Relaxed structures from a DFT study of one Cd atom on free-standing monolayer 1H-MoTe2 with two Te vacancies, one in each face and as close as they can be

They can include metastable forms and reference structures, such as a clean host or a free molecule. Learned potentials proposed many of the starting structures, and made any amorphous part.

A slab (CdMo21Te40), relaxed in r2SCAN+rVV10:
62
Lattice="15.928 3.0653 0 -10.6187 12.2614 0 0 0 18" pbc="T T F"
Te -1.722 2.981 6.841
Te 5.281 3.038 6.826
Te 8.893 3.07 6.836
Te -3.534 6.119 6.836
Te 0.003 6.114 6.83
Te 3.509 6.075 6.838
Te 7.072 6.116 6.823
Te 10.63 6.134 6.817
Te -5.332 9.21 6.828
Te -1.764 9.205 6.837
Te 1.795 9.225 6.839
Te 5.301 9.193 6.818
Te 8.829 9.216 6.829
Te -3.58 12.27 6.844
Te 0.031 12.289 6.827
Te 7.013 12.35 6.846
Te 1.669 2.882 6.88
Te 12.579 3.107 6.881
Te -7.281 12.262 6.878
Te 3.651 12.399 6.874
Mo 5.23 1.022 8.629
Mo 3.502 4.008 8.627
Mo 14.52 4.036 8.637
Mo -0.016 4.067 8.641
Mo 7.076 4.069 8.617
Mo 10.681 4.116 8.62
Mo -1.76 7.145 8.624
Mo 5.295 7.135 8.615
Mo 12.398 7.121 8.622
Mo -5.317 7.162 8.621
Mo 1.762 7.153 8.623
Mo 8.846 7.154 8.614
Mo -7.111 10.217 8.64
Mo -3.558 10.216 8.625
Mo 0.015 10.247 8.622
Mo 7.043 10.24 8.619
Mo 3.588 10.257 8.62
Mo -1.76 13.281 8.621
Mo 1.806 13.308 8.635
Mo 5.414 13.62 8.632
Mo 1.354 0.786 8.67
Te 1.691 2.928 10.406
Te -1.737 3.001 10.424
Te 5.294 3.048 10.42
Te 8.888 3.073 10.4
Te 12.556 3.111 10.374
Te -3.537 6.119 10.409
Te 0.004 6.129 10.428
Te 3.518 6.085 10.403
Te 7.072 6.119 10.406
Te 10.62 6.138 10.418
Te -5.32 9.199 10.428
Te -1.764 9.206 10.409
Te 1.797 9.226 10.405
Te 5.304 9.184 10.415
Te 8.827 9.209 10.406
Te -7.235 12.261 10.407
Te -3.572 12.27 10.405
Te 0.021 12.285 10.424
Te 7.022 12.327 10.414
Te 3.648 12.379 10.378
Cd 5.274 15.306 11.183

A slab (CdMo21Te40), relaxed in r2SCAN+rVV10:
62
Lattice="15.928 3.0653 0 -10.6187 12.2614 0 0 0 18" pbc="T T F"
Te -1.672 2.886 6.309
Te 1.728 2.868 6.316
Te 5.334 3.034 6.288
Te 8.93 3.057 6.295
Te 12.607 3.08 6.316
Te -3.505 6.085 6.301
Te 0.03 6.073 6.295
Te 3.546 6.064 6.295
Te 7.106 6.114 6.289
Te 10.66 6.119 6.288
Te -5.319 9.198 6.296
Te -1.742 9.18 6.3
Te 1.819 9.201 6.301
Te 5.325 9.19 6.287
Te 8.843 9.223 6.295
Te -7.228 12.266 6.309
Te -3.542 12.254 6.302
Te 0.062 12.268 6.295
Te 3.673 12.388 6.309
Te 6.984 12.395 6.316
Mo 1.411 0.769 8.077
Mo 14.583 3.855 8.077
Mo 0.028 4 8.087
Mo 3.543 3.994 8.081
Mo 7.123 4.064 8.08
Mo 10.724 4.088 8.081
Mo -5.294 7.144 8.083
Mo -1.734 7.115 8.085
Mo 1.796 7.122 8.083
Mo 5.323 7.125 8.08
Mo 12.445 7.075 8.082
Mo 8.874 7.154 8.08
Mo -7.113 10.237 8.087
Mo -3.534 10.205 8.085
Mo 0.041 10.219 8.085
Mo 3.606 10.258 8.082
Mo 7.052 10.26 8.081
Mo -5.35 13.272 8.082
Mo -1.73 13.274 8.083
Mo 1.859 13.303 8.087
Mo 5.325 13.72 8.077
Te 1.731 2.864 9.848
Te 12.609 3.084 9.848
Te 6.979 12.395 9.848
Te -1.675 2.881 9.855
Te 5.334 3.036 9.876
Te 8.929 3.059 9.868
Te -3.506 6.082 9.866
Te 0.031 6.073 9.875
Te 3.549 6.063 9.868
Te 7.106 6.114 9.872
Te 10.659 6.119 9.876
Te -5.32 9.197 9.875
Te -1.742 9.18 9.869
Te 1.822 9.201 9.866
Te 5.326 9.188 9.876
Te 8.841 9.221 9.868
Te -7.231 12.27 9.855
Te -3.543 12.256 9.866
Te 0.061 12.269 9.875
Te 3.678 12.388 9.855
Cd -10.588 12.244 11.713

A slab (CdMo21Te40), relaxed in r2SCAN+rVV10:
62
Lattice="15.928 3.0653 0 -10.6187 12.2614 0 0 0 18" pbc="T T F"
Te 12.298 2.943 7.096
Te 1.752 3.242 7.148
Te -0.003 6.193 7.138
Te 3.558 6.327 7.108
Te -5.26 9.089 7.147
Te -3.458 12.157 7.094
Te 3.39 12.293 7.09
Te 8.797 3.052 7.22
Te -3.507 5.992 7.229
Te 10.637 6.088 7.227
Te 7.066 6.154 7.226
Te -1.801 9.128 7.211
Te 1.744 9.233 7.214
Te 8.815 9.24 7.239
Te 5.316 9.311 7.219
Te -6.99 12.143 7.166
Te -0.086 12.21 7.188
Te -1.64 2.72 7.302
Te 5.21 3.02 7.305
Te 6.853 12.54 7.303
Cd 0.822 0.503 8.401
Mo 3.203 1.869 8.988
Mo 14.04 3.447 8.983
Mo 10.608 4.021 9.006
Mo 7.052 4.095 9.009
Mo 0.004 4.259 8.99
Mo 3.446 4.471 9.005
Mo 12.452 6.994 9.005
Mo -5.27 7.11 9.006
Mo -1.754 7.091 9.003
Mo 1.772 7.181 9.001
Mo 5.291 7.232 9.008
Mo 8.847 7.155 9.011
Mo -6.927 10.099 8.99
Mo -3.559 10.186 9.002
Mo -0.059 10.195 9.001
Mo 3.503 10.294 9.001
Mo 7.034 10.354 9.004
Mo -5.076 13.007 9.004
Mo -1.834 13.236 9.001
Mo 1.656 13.226 8.994
Mo 4.703 13.517 8.984
Te -1.602 2.683 10.662
Te 5.197 3.012 10.704
Te 6.84 12.589 10.664
Te 8.801 3.046 10.793
Te 1.737 3.196 10.813
Te -3.504 5.992 10.783
Te 10.646 6.085 10.79
Te 7.063 6.153 10.795
Te -5.269 9.103 10.85
Te -1.8 9.129 10.793
Te 1.744 9.233 10.79
Te 8.813 9.247 10.778
Te 5.314 9.319 10.792
Te -7.034 12.159 10.794
Te -0.082 12.213 10.81
Te 12.32 2.941 10.899
Te 0.004 6.18 10.856
Te 3.551 6.321 10.902
Te -3.463 12.159 10.91
Te 3.396 12.307 10.903
